DFT results

We ran DD-PBE0 on HSE06 geometries on the Va_{N}–Be_{B} complex in h-boron nitride (space group P6_3/mmc) (at the measured lattice, charge -1, spin 1/2, about C2v symmetry, nucleus: B with 3 N at 1.43 to 1.44 Å, 2.47 Å from the atom with the most spin) and found that its a_iso(¹¹B) is 4.55 MHz, its b(¹¹B) (A∥ = a + 2b) is 3.41 MHz, its nuclear quadrupole coupling constant of ¹¹B is 3.56 MHz and its Voronoi atomic spin population ρ is 0.048 electrons.
We ran DFT-HSE06 on B on Al's site next to Zr on Al's site in wurtzite AlN (space group P63mc) (charge -1, spin 1, about Cs symmetry, nucleus: B with 3 N at 1.45 to 1.54 Å, part of the defect, 2.98 Å from the atom with the most spin) (remark: sensitive to the k-mesh; in a test radical the isotropic part was over 25% off the all-electron value) and found that its a_iso(¹¹B) is 22.3 MHz and its b(¹¹B) (A∥ = a + 2b) is 1.54 MHz.
When the Si_{C}–B_{C} complex in cubic diamond (carbon) (charge 0, spin 1/2, about C3v symmetry, nucleus: B with 3 C at 1.54 Å and 1 Si at 1.83 Å, part of the defect and with the most spin) is calculated with PBEsol on HSE06 geometries, the a_iso(¹¹B) is 16.9 MHz, the b(¹¹B) (A∥ = a + 2b) is 23.5 MHz, the nuclear quadrupole coupling constant of ¹¹B is 1.34 MHz and the Voronoi atomic spin population ρ is 0.258 electrons.
We ran DD-PBE0 on HSE06 geometries on As on Si's site next to B on C's site in 4H-SiC (space group P63mc) (4H polytype, charge +1, spin 1/2, on the quasi-cubic site of C and the quasi-cubic site of Si, about C1 symmetry, nucleus: B with 3 Si at 1.93 to 2.00 Å and 1 As at 1.94 Å, part of the defect and with the most spin) (remark: probably depends on the cell's size) and found that its a_iso(¹¹B) is 8.71 MHz, its b(¹¹B) (A∥ = a + 2b) is 19.1 MHz, its nuclear quadrupole coupling constant of ¹¹B is -1.48 MHz and its Voronoi atomic spin population ρ is 0.260 electrons.
We ran DD-PBE0 on HSE06 geometries on B on Si's site next to B on Si's site in Si2N2O (space group Cmc21) (charge -1, spin 1/2, about C1 symmetry, nucleus: B with 1 O at 1.46 Å and 3 N at 1.55 to 1.68 Å, part of the defect, 1.68 Å from the atom with the most spin) and found that its a_iso(¹¹B) is -15.8 MHz, its b(¹¹B) (A∥ = a + 2b) is 2.05 MHz, its nuclear quadrupole coupling constant of ¹¹B is 0.83 MHz and its Voronoi atomic spin population ρ is -0.011 electrons.